DFT results

compound  case  method  remark  result
amorphous In-Ga-Zn-O (In:Ga:Zn = 10:1:1)  O atom (bonded to 3 In and 1 Zn; 3.40 Å from the defect) at an O vacancy holding one H (charge +1; as H on metal; the missing O was bonded to 3 In and 1 Zn; nearest metals In at 2.2 Å, In at 2.3 Å, Zn at 2.7 Å, In at 2.7 Å and Zn at 3.6 Å)  r2SCAN meta-GGA  such values missed their lab check; a learned potential made the glass  ¹⁷O C_Q 2.25 MHz; η (EFG) 0.77
amorphous In-Ga oxide (In:Ga = 1:2)  O atom (bonded to 2 In and 1 Ga; 2.61 Å from the defect) at an O vacancy holding two H (charge +2; as one H on metal and a hydroxyl; the missing O was bonded to 2 Ga; nearest metals Ga at 1.8 Å, Ga at 2.0 Å, Ga at 2.7 Å, In at 3.3 Å and In at 3.5 Å)  LAK on r2SCAN geometries  such values missed their lab check; a learned potential made the glass  ¹⁷O C_Q 5.44 MHz
amorphous gallium zinc oxide with an atomic Ga:Zn ratio of 2:1  O atom (bonded to 2 Ga and 1 Zn; 2.78 Å from the defect) at an O vacancy (charge 0; the missing O was bonded to 2 Ga and 1 Zn; nearest metals Ga at 1.5 Å, Ga at 1.7 Å, Zn at 2.6 Å, Zn at 3.2 Å and Ga at 3.6 Å)  r2SCAN meta-GGA  such values missed their lab check; a learned potential made the glass  ¹⁷O C_Q 5.82 MHz; η (EFG) 0.33
amorphous In-Ga-Zn-O (In:Ga:Zn = 2:3:1)  O atom (bonded to 2 Ga and 1 Zn at 1.83 to 1.97 Å), defect-free quenched configuration #4  r2SCAN meta-GGA  such values missed their lab check; a learned potential made the glass  ¹⁷O C_Q 4.28 MHz; η (EFG) 0.60
amorphous In-Zn oxide (In:Zn = 2:1)  O atom (bonded to 2 In and 2 Zn at 2.02 to 2.19 Å), defect-free, quenched sample 6  HSE06 on r2SCAN geometries  such values missed their lab check; a learned potential made the glass  ¹⁷O C_Q -1.64 MHz
amorphous In-Ga-Zn-O (In:Ga:Zn = 1:3:2)  O atom (bonded to 1 Ga and 2 Zn; 3.04 Å from the defect) at an O vacancy with one H 3.9 Å away (charge -1; as H on metal; the missing O was bonded to 2 Ga and 1 Zn; the metals nearest to the vacant site are Zn at 1.2 Å, Ga at 1.8 Å, Ga at 2.2 Å, Zn at 3.1 Å and Zn at 3.6 Å)  r2SCAN meta-GGA  such values missed their lab check; a learned potential made the glass; metals trap two of the electrons, and in HSE06 such forms are almost never as stable as charge +1; includes a lasting rearrangement of the glass  ¹⁷O C_Q 4.19 MHz; η (EFG) 0.65
amorphous In-Ga-Zn-O (In:Ga:Zn = 3:2:1)  O atom (bonded to 2 In and 1 Ga at 1.85 to 2.19 Å), defect-free quenched configuration #4  HSE06 on r2SCAN geometries  such values missed their lab check; a learned potential made the glass  ¹⁷O C_Q 4.75 MHz
In2O3 in the amorphous phase  O atom (bonded to 4 In at 2.17 to 2.30 Å), defect-free quenched configuration #5  r2SCAN meta-GGA  such values missed their lab check; a learned potential made the glass  ¹⁷O C_Q 2.00 MHz; η (EFG) 0.58
amorphous In-Ga-Zn-O (In:Ga:Zn = 2:1:3)  O atom (bonded to 1 In, 1 Ga and 2 Zn; 3.15 Å from the defect) at an O vacancy holding one H (charge -1; as H on metal; the missing O was bonded to 3 In and 1 Zn; nearest metals In at 2.0 Å, Zn at 2.4 Å, In at 2.4 Å, In at 2.5 Å and Zn at 2.9 Å)  r2SCAN meta-GGA  such values missed their lab check; a learned potential made the glass; metals trap two of the electrons, and in HSE06 such forms are almost never as stable as charge +1; includes a lasting rearrangement of the glass  ¹⁷O C_Q 2.63 MHz; η (EFG) 0.51
amorphous indium gallium oxide with an atomic In:Ga ratio of 1:5  O atom (bonded to 1 In and 2 Ga at 1.84 to 2.17 Å), defect-free quenched configuration #3  r2SCAN meta-GGA  such values missed their lab check; a learned potential made the glass  ¹⁷O C_Q 5.54 MHz; η (EFG) 0.33
amorphous gallium zinc oxide with an atomic Ga:Zn ratio of 5:1  O atom (bonded to 2 Ga and 2 Zn; to 2 Ga and 1 Zn without the defect; 2.67 Å from the defect) at interstitial H (charge -1; as a hydroxyl; nearest metals Ga at 2.3 Å, Ga at 2.6 Å, Ga at 2.7 Å, Zn at 3.0 Å and Ga at 3.2 Å)  LAK on r2SCAN geometries  such values missed their lab check; a learned potential made the glass; metals trap two of the electrons; includes a lasting rearrangement of the glass  ¹⁷O C_Q -3.02 MHz
amorphous In-Ga-Zn-O (In:Ga:Zn = 1:2:1)  O atom (bonded to 1 In, 1 Ga and 2 Zn; 2.36 Å from the defect) at an O vacancy holding one H (charge -1; as H on metal; the missing O was bonded to 1 In, 1 Ga and 1 Zn; nearest metals Ga at 1.6 Å, Zn at 1.7 Å, In at 2.5 Å, Zn at 3.2 Å and Ga at 3.2 Å)  r2SCAN meta-GGA  such values missed their lab check; a learned potential made the glass; metals trap two of the electrons, and in HSE06 such forms are almost never as stable as charge +1; the sign means little, as η is near 1  ¹⁷O C_Q -1.81 MHz; η (EFG) 0.91
amorphous gallium zinc oxide with an atomic Ga:Zn ratio of 1:1  O atom (bonded to 2 Ga and 1 Zn; 3.13 Å from the defect) at interstitial H (charge +1; as a hydroxyl; nearest metals Ga at 2.4 Å, Zn at 2.5 Å, Ga at 2.6 Å, Zn at 3.1 Å and Zn at 3.1 Å)  HSE06 on r2SCAN geometries  such values missed their lab check; a learned potential made the glass; includes a lasting rearrangement of the glass  ¹⁷O C_Q 5.32 MHz
amorphous In-Ga-Zn-O (In:Ga:Zn = 2:1:2)  O atom (bonded to 2 In and 1 Ga; 2.58 Å from the defect) at interstitial H (charge -1; as H on metal; nearest metals Zn at 1.6 Å, Ga at 1.8 Å, In at 2.8 Å, In at 3.1 Å and In at 3.3 Å)  HSE06 on r2SCAN geometries  such values missed their lab check; a learned potential made the glass; usually not the lowest form at this charge  ¹⁷O C_Q 5.81 MHz
amorphous In-Zn oxide (In:Zn = 1:5)  O atom (of a hydroxyl; neighbours Zn at 2.01 Å (which has 4 O), Zn at 2.10 Å (5 O), Zn at 2.11 Å (4 O); H at 0.974 Å; 0.97 Å from the defect) at interstitial H (charge -1; as a hydroxyl; nearest metals Zn at 2.4 Å, Zn at 2.4 Å, Zn at 2.6 Å, Zn at 2.8 Å and In at 2.9 Å)  HSE06 on r2SCAN geometries  such values missed their lab check; a learned potential made the glass; it may ionize in a larger cell; metals trap two of the electrons, and in HSE06 such forms are almost never as stable as charge +1  ¹⁷O C_Q -5.99 MHz; η (EFG) 0.44
amorphous In-Zn oxide (In:Zn = 1:2)  O atom (bonded to 2 In and 2 Zn; 3.42 Å from the defect) at an O vacancy holding two H (charge 0; as two H on metals; the missing O was bonded to 2 In and 1 Zn; nearest metals Zn at 1.8 Å, In at 1.9 Å, In at 2.4 Å, In at 3.1 Å and Zn at 3.6 Å)  r2SCAN meta-GGA  such values missed their lab check; a learned potential made the glass  ¹⁷O C_Q 1.45 MHz; η (EFG) 0.58
amorphous indium gallium oxide with an atomic In:Ga ratio of 1:1  O atom (bonded to 2 In and 2 Ga; 2.88 Å from the defect) at interstitial H (charge -1; as H on metal; nearest metals Ga at 1.6 Å, In at 2.0 Å, Ga at 2.7 Å, In at 2.7 Å and Ga at 3.3 Å)  r2SCAN meta-GGA  such values missed their lab check; a learned potential made the glass; usually not the lowest form at this charge  ¹⁷O C_Q -2.56 MHz; η (EFG) 0.47
amorphous In-Ga-Zn oxide (In:Ga:Zn = 1:1:4)  O atom (bonded to 2 In and 2 Zn; 3.12 Å from the defect) at an O vacancy holding one H (charge +1; as H on metal; the missing O was bonded to 1 In, 1 Ga and 2 Zn; nearest metals Ga at 1.8 Å, Zn at 2.0 Å, In at 2.5 Å, Zn at 2.6 Å and Ga at 3.2 Å)  HSE06 on r2SCAN geometries  such values missed their lab check; a learned potential made the glass; the sign means little, as η is near 1  ¹⁷O C_Q 2.47 MHz
amorphous In-Ga-Zn-O (In:Ga:Zn = 1:4:1)  O atom (bonded to 1 In and 2 Ga at 1.83 to 2.13 Å), defect-free quenched configuration #5  r2SCAN meta-GGA  such values missed their lab check; a learned potential made the glass  ¹⁷O C_Q 6.47 MHz; η (EFG) 0.08
amorphous indium zinc oxide with an atomic In:Zn ratio of 5:1  O atom (bonded to 3 In; 3.18 Å from the defect) at interstitial H (charge -1; as a hydroxyl; nearest metals In at 2.6 Å, In at 2.7 Å, In at 2.7 Å, In at 3.0 Å and In at 3.1 Å)  HSE06 on r2SCAN geometries  such values missed their lab check; a learned potential made the glass; it may ionize in a larger cell; metals trap two of the electrons, and in HSE06 such forms are almost never as stable as charge +1; includes a lasting rearrangement of the glass  ¹⁷O C_Q 5.25 MHz
Ga2O3 in the amorphous phase  O atom (bonded to 3 Ga; 1.70 Å from the defect) at interstitial H (charge +1; as a hydroxyl; nearest metals Ga at 2.4 Å, Ga at 2.4 Å, Ga at 2.5 Å, Ga at 2.5 Å and Ga at 2.6 Å)  LAK on r2SCAN geometries  such values missed their lab check; a learned potential made the glass  ¹⁷O C_Q 4.44 MHz
amorphous gallium zinc oxide with an atomic Ga:Zn ratio of 1:5  O atom (bonded to 4 Zn; 2.57 Å from the defect) at an O vacancy holding two H (charge +2; as one H on metal and a hydroxyl; the missing O was bonded to 4 Zn; nearest metals Zn at 1.9 Å, Zn at 1.9 Å, Zn at 2.3 Å, Zn at 2.9 Å and Zn at 3.1 Å)  HSE06 on r2SCAN geometries  such values missed their lab check; a learned potential made the glass  ¹⁷O C_Q 2.96 MHz
amorphous In-Ga-Zn-O (In:Ga:Zn = 3:1:2)  O atom (bonded to 1 In, 1 Ga and 1 Zn; 3.48 Å from the defect) at an O vacancy holding one H (charge -1; as H on metal; the missing O was bonded to 3 In; nearest metals In at 1.9 Å, In at 2.2 Å, In at 2.2 Å, Zn at 3.5 Å and Zn at 3.5 Å)  HSE06 on r2SCAN geometries  such values missed their lab check; a learned potential made the glass; it may ionize in a larger cell; metals trap two of the electrons, and in HSE06 such forms are almost never as stable as charge +1; includes a lasting rearrangement of the glass  ¹⁷O C_Q 5.49 MHz
low-density amorphous structure of InGaZnO4 at 5.24 grams per cubic centimetre  O atom (bonded to 1 Ga and 2 Zn; 3.03 Å from the defect) at an O vacancy holding two H (charge 0; as two H on metals; the missing O was bonded to 1 In, 1 Ga and 1 Zn; nearest metals Ga at 1.7 Å, Zn at 2.0 Å, In at 2.6 Å, Zn at 3.0 Å and In at 3.6 Å)  LAK on r2SCAN geometries  such values missed their lab check; a learned potential made the glass; includes a lasting rearrangement of the glass  ¹⁷O C_Q 3.94 MHz
amorphous In-Ga-Zn-O (In:Ga:Zn = 1:3:6)  O atom (bonded to 4 Zn; 2.82 Å from the defect) at an O vacancy with one H 3.7 Å away (charge -1; as H on metal; the missing O was bonded to 1 Ga and 3 Zn; the metals nearest to the vacant site are Ga at 1.3 Å, Ga at 1.7 Å, Zn at 2.3 Å, Zn at 3.3 Å and Zn at 3.4 Å)  HSE06 on r2SCAN geometries  such values missed their lab check; a learned potential made the glass; metals trap two of the electrons, and in HSE06 such forms are almost never as stable as charge +1  ¹⁷O C_Q 1.67 MHz
amorphous In-Ga-Zn-O (In:Ga:Zn = 5:1:6)  O atom (bonded to 2 In and 2 Zn; to 1 In and 3 Zn without the defect; 2.64 Å from the defect) at an O vacancy holding two H (charge +2; as one H on metal and a hydroxyl; the missing O was bonded to 1 In and 2 Zn; nearest metals Zn at 1.9 Å, Zn at 2.0 Å, In at 2.2 Å, Zn at 2.7 Å and Zn at 3.1 Å)  LAK on r2SCAN geometries  such values missed their lab check; a learned potential made the glass  ¹⁷O C_Q -1.48 MHz
amorphous indium gallium oxide with an atomic In:Ga ratio of 3:1  O atom (bonded to 2 In and 2 Ga; 3.42 Å from the defect) at an O vacancy (charge +2; the missing O was bonded to 3 In and 1 Ga; nearest metals In at 2.2 Å, Ga at 2.2 Å, In at 2.3 Å, In at 2.5 Å and In at 3.3 Å)  r2SCAN meta-GGA  such values missed their lab check; a learned potential made the glass; the structure isn't a minimum in HSE06  ¹⁷O C_Q -1.12 MHz; η (EFG) 0.59